formula; symmetry; case; functional; remark; ⁷³Ge principal hyperfine coupling constant of smallest magnitude [MHz]; ⁷³Ge A-tensor principal component (second largest in magnitude) [MHz]; ⁷³Ge A-tensor eigenvalue of largest magnitude [MHz]
rutile GeO2; No. 136; germanium vacancy (V_Ge), charge -1, spin 1/2, about Cs symmetry, nucleus: Ge with 6 O at 1.73 to 2.03 Å, 2.86 Å from the atom with the most spin; HSE06; "the state is in doubt; the isotropic part lacks core polarization"; 3.34; 3.45; 3.78
zinc-blende Si0.5Ge0.5; -; silicon self-interstitial (Si_i), an ordered alloy, charge +1, spin 1/2, about C1 symmetry, nucleus: Ge with 3 Si at 2.37 to 2.44 Å and 1 Ge at 2.49 Å, 3.5 Å from the atom with the most spin; HSE06; "this charge is never the stable one; sensitive to the k-mesh; the isotropic part lacks core polarization"; -14.3; -14.6; -33.6
diamond-cubic Ge; -; divacancy (V_Ge–V_Ge), at the measured lattice, charge -2, spin 1, about C2h symmetry, nucleus: Ge with 4 Ge at 2.45 to 2.51 Å, 4.0 Å from the atom with the most spin, mean of 4 alike; HSE06; "the ground state is unsure; probably depends on the cell's size; the isotropic part lacks core polarization"; -5.20; -5.35; -7.32